Calculated properties

Compound; Space group; System; Functional; Remark; Result
a-SiO2 (4.1 OH/nm²); -; reaction O-H* + SiMe3(NHSiMe3) → O-SiMe3* + SiMe3(NH2) (SiMe3(NHSiMe3) = hexamethyldisilazane), 1.45 nm² cell, gas at 10 Pa; transition-state theory on ωB97M-V//r²SCAN+rVV10; "not checked against measurements; one patch of a glass that a learned potential made; the reference surface relaxed to a lower form; the slab has a lower form"; log10 of the rate constant of desorption of the gaseous product in s⁻¹ (250 °C) 12.8
reaction MoO2F2(g) + 3/2 Si2H6(g) → Mo(s) + SiF2(g) + 2 SiO(g) + 9/2 H2(g); -; -; r²SCAN+rVV10//rev-vdW-DF2; this method missed its lab check, putting depositions too far uphill; "electronic reaction energy 2.70 eV; reaction free energy with each gas at 1 bar (200 °C) -0.49 eV; reaction free energy with each gas at 1 bar (300 °C) -1.10 eV; reaction free energy with each gas at 1 bar (400 °C) -1.70 eV"
amorphous form of InGaZnO4; -; "Zn atom (bonded to 5 O; 2.23 Å from the defect) at interstitial H (charge +1; as a hydroxyl; nearest metals Zn at 2.2 Å, Ga at 2.4 Å, In at 2.7 Å, Ga at 2.8 Å and In at 2.9 Å)"; r²SCAN; "not checked against measurements; a learned potential made the glass; without the cell's charged background, about 0.2 eV higher per unit of positive charge; with the core hole its sign may differ"; "initial-state Zn 1s binding-energy shift (relative to its element's mean in the defect-free film) -0.37 eV; initial-state Zn 1s binding-energy shift (relative to the same atom without the defect) 0.08 eV"
surface-bound AlH(MeNC(Me)NMe) on Ru(0001); -; Me-amd: N,N'-dimethylacetamidinate; rev-vdW-DF2; -; "net Bader charge on the adsorbate 0.82 e; work function change on adsorption (one adsorbate per 1.02 nm²) -1.53 eV; highest harmonic wavenumber of the adsorbate 3053 cm-1"
[Co(H2O)6]³⁺(aq) + C3H4N2(aq) ⇌ [Co(C3H4N2)(H2O)5]³⁺(aq) + H2O; -; ligand, in any protonation state: imidazole; PBE0-D3(BJ)/SMD//B3LYP-D4 with 12 explicit outer waters; "the same calculation in ωB97M-V/SMD missed its lab check; the method's mean absolute error on like measurements is 2.2 log units; a ligand is largely a radical, so the oxidation state is only formal; a species may have a lower form"; log10 of the binding constant at 25 °C 2.3
stepped Si(001)-(2×1) with rebonded SB steps, H-terminated except at the reaction site; -; reaction SiH3Cl(g) → SiH2Cl* + H* (dissociative adsorption) at two neighbouring rebonded atoms at a step's foot (bare Si and bare Si), 4.73 nm² cell; rev-vdW-DF2//r²SCAN+rVV10; not checked against measurements; "adsorption energy before reaction (negative if bound) -0.37 eV; reaction energy (from the separated reactants to the product) -2.55 eV"
hydroxylated (-111) surface of monoclinic HfO2 with 2.3 terminal OH/nm² and 2.3 bridging OH/nm²; -; band of the umbrella of CH3 bonded to C (one mode per cell) at the reacting site after the step OH* + EtSH → SEt* + H2O, 1.3 nm² cell; r²SCAN+rVV10; "not checked against measurements; the product may have lower forms"; infrared intensity (per cell, field normal to the surface) 0.1 km/mol
Ni on the Al sublattice at the Σ5 (210)[001] symmetric tilt GB of Cu3Au-type Al3Sc; -; one solute atom per 1.12 nm²; r²SCAN; not checked against measurements; "Rice-Wang change in the work of separation per solute atom (negative if embrittling) (solute at its most stable site on either fracture surface) 1.09 eV; change in the work of separation per area (solute at its most stable site on either fracture surface) 0.16 J/m²; free-surface segregation energy from a substitutional site in bulk Al3Sc (negative if bound) (solute at its most stable site on either fracture surface) 0.13 eV"
zinc-blende SiC; -; tungsten substitutional on carbon (W_C), charge +4, W relaxed off the site, like an interstitial beside a vacancy, no free-carrier scattering, 1e20 defects/cm³; PBEsol (partly with r²SCAN force constants) + T-matrix and Boltzmann transport; "the same calculation in r2SCAN missed its lab check on dopants that give free carriers; the defect's scattering is probably a little low; may not be converged in the phonon mesh"; "lattice thermal conductivity at 200 K 111 W/(m K); lattice thermal conductivity at 400 K 80.6 W/(m K); lattice thermal conductivity at 600 K 65.5 W/(m K)"
GaF3 (bulk); R-3c; etch reaction GaF3(s) + Hhfac(g) → GaF2(hfac)(g) + HF(g); rev-vdW-DF2//r²SCAN+rVV10; only r2SCAN+rVV10 has a lab check's verdict; overall reaction energy per atom removed 1.53 eV
a-In–Ga–Zn–O with cation ratio In:Ga:Zn = 2:1:1; -; "In atom (neighbours O at 2.10, 2.12, 2.28, 2.32 and 2.34 Å; H at 1.82 Å; nearest metal In at 3.15 Å; 1.81 Å from the defect) at an O vacancy holding one H (charge -1; as H on metal; the missing O was bonded to 3 In and 1 Ga; nearest metals In at 1.8 Å, In at 2.4 Å, Ga at 2.6 Å, In at 3.5 Å and In at 3.6 Å)"; HSE06 ΔSCF on r²SCAN geometries; "not checked against measurements; a learned potential made the glass; it may ionize in a larger cell; metals trap two of the electrons, and in HSE06 such forms are almost never as stable as charge +1; includes a lasting rearrangement of the glass; without the cell's charged background, about 0.2 eV higher per unit of positive charge"; core-level In 3d binding-energy shift (relative to its element's mean in the defect-free film) -0.35 eV
neutral loss of PH3 on electron ionization of gaseous W(CO)2(PH3) (products: W(CO)2⁺ + PH3 + 2 e⁻); -; -; PBE0-D3(BJ)//ωB97X-D3(BJ); "not checked against measurements; a ground state's spin is unsure"; thermochemical threshold energy at 0 K 9.45 eV